Task: estimate the HSE06+D3(BJ) result for AuS in P21/c.
Answer: calculated direct band gap 1.126 eV

Task: estimate the HSE06 result for Cu$_2$CdSnTe$_4$ in I-42m (-2.4% biaxial strain in the (110) plane).
Answer: calculated direct band gap 0.586 eV